First-principles data

InAlY2O6 [P21/c, #14] by DFT-PBEsol (remark: without LO-TO splitting) => top zone-centre optical mode 647 cm^-1
SnHfS2Te2 [P3m1, #156], +1% uniaxial deformation along [11-20] by DFT (LDA) => density of states within about 0.2 eV of the Fermi energy 0.242 states/eV per atom